| Formula | System | Functional | Remark | Result |
|---|---|---|---|---|
| bare tetragonal SrTiO3(001), TiO2-ended | ordered monolayer of the carboxylic acid C11H5F17O2 (R-COOH → RCOO* + H*, R = 1H,1H,2H,2H-perfluorodecyl, H* on a surface anion), 2.2 molecules/nm², 2 per cell | optB88-vdW on rev-vdW-DF2 geometries | this kind of calculation missed its lab check; such changes were mostly too negative | WF shift vs. uncoated substrate (flat-band vacuum-level step) -0.27 eV |
| bare Ag(111) substrate | ordered monolayer of the phosphonic acid C6H7O3P (R-PO(OH)2 → RPO3H* + ½ H2, R = phenyl), 4.63 molecules/nm², 2 per cell | rev-vdW-DF2 | this kind of calculation missed its lab check; such changes were mostly too negative | overlayer-induced change in work function ΔW -0.82 eV |
| bare rutile GeO2(110) | ordered monolayer of the phosphonic acid C12H27O3P (R-PO(OH)2 → RPO3H* + H*, R = dodecyl, H* on a surface anion), 4.2 molecules per nm², 3 per cell | BEEF-vdW on rev-vdW-DF2 geometries | this kind of calculation missed its lab check; sensitive to the slab's thickness; such changes were mostly too negative; not every molecule is bonded to the surface; a proton has passed between the heads, so the equation gives their average form | WF shift vs. uncoated substrate (flat-band vacuum-level step) -1.98 eV |
| OH-terminated α-Al2O3(0001) with a bridging OH density of 15.3 nm⁻² | ordered monolayer of the aminosilane C15H36N2Si (O-H* + R-SiMe2(NMe2) → O-SiMe2R* + HNMe2, R = 11-aminoundecyl), 2.56 molecules/nm², 2 per cell | rev-vdW-DF2 | this kind of calculation missed its lab check; such changes were mostly too negative | WF shift vs. uncoated substrate (flat-band vacuum-level step) 0.49 eV |
| bare rutile SnO2(110) | ordered monolayer of the amine C10H6F17N (R-NH2 → RNH2*, R = 1H,1H,2H,2H-perfluorodecyl), 3.11 molecules per nm², 2 per cell | rev-vdW-DF2 | this kind of calculation missed its lab check; sensitive to the slab's thickness; such changes were mostly too negative | WF shift vs. uncoated substrate (flat-band vacuum-level step) -1.38 eV |
| bare Ir(111) substrate | ordered monolayer of the alcohol C12H26O (R-OH → RO* + ½ H2, R = dodecyl), 5.24 molecules/nm², 1 per cell | optB88-vdW on rev-vdW-DF2 geometries | this kind of calculation missed its lab check; such changes were mostly too negative; noisy by about 0.05 eV | overlayer-induced change in work function ΔW -1.19 eV |
| clean (110) facet of NiAl | ordered monolayer of the thiol C11H25NS (R-SH → RS* + ½ H2, R = 11-aminoundecyl), 3.46 molecules/nm², 2 per cell | BEEF-vdW on rev-vdW-DF2 geometries | this kind of calculation missed its lab check; such changes were mostly too negative | overlayer-induced change in work function ΔW -1.71 eV |
| hydroxylated (001) surface of monoclinic HfO2, with 7.6 bridging OH per square nanometre | ordered monolayer of the silanetriol C4H12O3Si (O-H* + R-Si(OH)3 → O-Si(OH)2R* + H2O, R = butyl), 3.79 molecules/nm², 1 per cell | BEEF-vdW on rev-vdW-DF2 geometries | this kind of calculation missed its lab check; such changes were mostly too negative; the silanes aren't cross-linked | WF shift vs. uncoated substrate (flat-band vacuum-level step) -0.61 eV |
| hydroxylated (-111) surface of monoclinic ZrO2, with 4.5 bridging OH per square nanometre | ordered monolayer of the silanetriol C12H28O3Si (O-H* + R-Si(OH)3 → O-Si(OH)2R* + H2O, R = dodecyl), 4.51 molecules/nm², 2 per cell | optB88-vdW on rev-vdW-DF2 geometries | this kind of calculation missed its lab check; such changes were mostly too negative; the silanes aren't cross-linked; includes a rearrangement of the surface | WF shift vs. uncoated substrate (flat-band vacuum-level step) 0.75 eV |
| bare Nb(110) substrate | ordered monolayer of the carboxylic acid C9H18O2 (R-COOH → RCOO* + ½ H2, R = octyl), 5.21 molecules/nm², 2 per cell | rev-vdW-DF2 | this kind of calculation missed its lab check; such changes were mostly too negative; a carboxylate has bent over, and binds through its carbon too | overlayer-induced change in work function ΔW -1.18 eV |
| bare Al(111) substrate | ordered monolayer of the phosphonic acid C18H39O3P (R-PO(OH)2 → RPO3H* + ½ H2, R = octadecyl), 3.63 molecules/nm², 1 per cell | rev-vdW-DF2 | this kind of calculation missed its lab check; such changes were mostly too negative; a thicker slab binds a little more weakly | overlayer-induced change in work function ΔW -1.68 eV |
| bare W(110) substrate | ordered monolayer of the carboxylic acid C11H5F17O2 (R-COOH → RCOO* + ½ H2, R = 1H,1H,2H,2H-perfluorodecyl), 2.36 molecules/nm², 1 per cell | BEEF-vdW on rev-vdW-DF2 geometries | this kind of calculation missed its lab check; such changes were mostly too negative; a carboxylate has bent over, and binds through its carbon too | overlayer-induced change in work function ΔW 0.00 eV |
| bare Ta(110) substrate | ordered monolayer of the alkyne C12H5F17 (R-C≡CH → RCC* + ½ H2, R = 1H,1H,2H,2H-perfluorodecyl), 3.26 molecules/nm², 1 per cell | optB88-vdW on rev-vdW-DF2 geometries | this kind of calculation missed its lab check; such changes were mostly too negative; noisy by about 0.05 eV | overlayer-induced change in work function ΔW 0.58 eV |
| bare Pt(111) substrate | ordered monolayer of the phosphonic acid C18H39O3P (R-PO(OH)2 → RPO3H* + ½ H2, R = octadecyl), 3.75 molecules/nm², 1 per cell | optB88-vdW on rev-vdW-DF2 geometries | this kind of calculation missed its lab check; such changes were mostly too negative; noisy by about 0.05 eV | overlayer-induced change in work function ΔW -1.74 eV |
| 4H-SiC(0001), with one OH on each top Si atom | ordered monolayer of the silanetriol C6H8O3Si (O-H* + R-Si(OH)3 → O-Si(OH)2R* + H2O, R = phenyl), 4.88 molecules per nm², 2 per cell | r2SCAN+rVV10 on rev-vdW-DF2 geometries | this kind of calculation missed its lab check; on the hexagonally stacked one of this polytype's two terraces; such changes were mostly too negative; the silanes aren't cross-linked; the uncoated slab has two close forms, which differ in work function | WF shift vs. uncoated substrate (flat-band vacuum-level step) -0.10 eV |
| bare wurtzite ZnO(10-10) | ordered monolayer of the carboxylic acid C12H22O2 (R-COOH → RCOO* + H*, R = undec-10-enyl, H* on a surface anion), 4.47 molecules per nm², 3 per cell | rev-vdW-DF2 | this kind of calculation missed its lab check; such changes were mostly too negative | WF shift vs. uncoated substrate (flat-band vacuum-level step) -0.34 eV |
| bare rutile TiO2(110) | ordered monolayer of the phosphonic acid C2H7O3P (R-PO(OH)2 → RPO3H* + H*, R = ethyl, H* on a surface anion), 5.23 molecules/nm², 2 per cell | r2SCAN+rVV10 on rev-vdW-DF2 geometries | this kind of calculation missed its lab check; sensitive to the slab's thickness; such changes were mostly too negative; not every molecule is bonded to the surface; a proton has passed between the heads, so the equation gives their average form | WF shift vs. uncoated substrate (flat-band vacuum-level step) -0.87 eV |
| bare Cu(110) substrate | ordered monolayer of the phosphonic acid C18H39O3P (R-PO(OH)2 → RPO3H* + ½ H2, R = octadecyl), 3.19 molecules/nm², 2 per cell | optB88-vdW on rev-vdW-DF2 geometries | this kind of calculation missed its lab check; such changes were mostly too negative; noisy by about 0.05 eV; a thicker slab binds a little more weakly | overlayer-induced change in work function ΔW -1.04 eV |
| bare GaN(10-10) | ordered monolayer of C6H6O (R-OH → RO* + H*, R = phenyl, H* on a surface anion), 3.04 molecules per nm², 1 per cell | rev-vdW-DF2 | this kind of calculation missed its lab check; such changes were mostly too negative | WF shift vs. uncoated substrate (flat-band vacuum-level step) -0.89 eV |
| clean (100) facet of ZrN | ordered monolayer of the amine C12H27N (R-NH2 → RNH2*, R = dodecyl), 3.18 molecules/nm², 1 per cell | optB88-vdW on rev-vdW-DF2 geometries | this kind of calculation missed its lab check; such changes were mostly too negative; noisy by about 0.05 eV; its size may be too small, as electrons can leak through the layer | overlayer-induced change in work function ΔW -1.09 eV |
| bare Ni(111) substrate | ordered monolayer of the carboxylic acid C12H24O3 (R-COOH → RCOO* + ½ H2, R = 11-hydroxyundecyl), 4.81 molecules/nm², 1 per cell | optB88-vdW on rev-vdW-DF2 geometries | this kind of calculation missed its lab check; such changes were mostly too negative; noisy by about 0.05 eV | overlayer-induced change in work function ΔW -2.16 eV |
| H-saturated diamond(111) with a single H bonded to each surface C atom | ordered monolayer of the alkene C8H8 (C-H* + R-CH=CH2 → C-CH2CH2R*, R = phenyl), 3.65 molecules/nm², 1 per cell | BEEF-vdW on rev-vdW-DF2 geometries | this kind of calculation missed its lab check; such changes were mostly too negative | WF shift vs. uncoated substrate (flat-band vacuum-level step) -0.04 eV |
| clean (100) facet of MgO | ordered monolayer of C6H6O (R-OH → RO* + H*, R = phenyl, H* on a surface anion), 4.55 molecules/nm², 2 per cell | optB88-vdW on rev-vdW-DF2 geometries | this kind of calculation missed its lab check; such changes were mostly too negative; protons moved, so the layer isn't quite the equation's product | WF shift vs. uncoated substrate (flat-band vacuum-level step) 0.84 eV |
| bare Rh(111) substrate | ordered monolayer of the carboxylic acid C13H23F3O2 (R-COOH → RCOO* + ½ H2, R = 12,12,12-trifluorododecyl), 4.02 molecules/nm², 1 per cell | optB88-vdW on rev-vdW-DF2 geometries | this kind of calculation missed its lab check; such changes were mostly too negative; noisy by about 0.05 eV | overlayer-induced change in work function ΔW -0.17 eV |
| bare Au(111) | ordered monolayer of the amine C18H39N (R-NH2 → RNH2*, R = octadecyl), 4.58 molecules per nm², 1 per cell | optB88-vdW on rev-vdW-DF2 geometries | this kind of calculation missed its lab check; such changes were mostly too negative; noisy by about 0.05 eV; without the herringbone reconstruction | overlayer-induced change in work function ΔW -2.64 eV |
| clean (100) facet of TiN | ordered monolayer of the thiol C6H5F9S (R-SH → RS* + ½ H2, R = 1H,1H,2H,2H-perfluorohexyl), 3.74 molecules/nm², 2 per cell | r2SCAN+rVV10 on rev-vdW-DF2 geometries | this kind of calculation missed its lab check; such changes were mostly too negative | overlayer-induced change in work function ΔW 2.71 eV |
| clean (10-10) facet of AlN | ordered monolayer of the phosphonic acid C11H26NO3P (R-PO(OH)2 → RPO3H* + H*, R = 11-aminoundecyl, H* on a surface anion), 3.24 molecules/nm², 1 per cell | BEEF-vdW on rev-vdW-DF2 geometries | this kind of calculation missed its lab check; such changes were mostly too negative; protons moved, so the layer isn't quite the equation's product | WF shift vs. uncoated substrate (flat-band vacuum-level step) 0.22 eV |
| clean (110) facet of RuO2 | ordered monolayer of the alcohol C8H18O (R-OH → RO* + H*, R = octyl, H* on a surface anion), 3.4 molecules/nm², 2 per cell | rev-vdW-DF2 | this kind of calculation missed its lab check; r2SCAN+rVV10's magnetism here may be an artefact; such changes were mostly too negative; without spin, though the layer may be magnetic | overlayer-induced change in work function ΔW -0.66 eV |
| clean (110) facet of RuAl | ordered monolayer of the carboxylic acid C12H22O2 (R-COOH → RCOO* + ½ H2, R = undec-10-enyl), 5.32 molecules/nm², 2 per cell | BEEF-vdW on rev-vdW-DF2 geometries | this kind of calculation missed its lab check; r2SCAN+rVV10's magnetism here may be an artefact; such changes were mostly too negative | overlayer-induced change in work function ΔW -1.06 eV |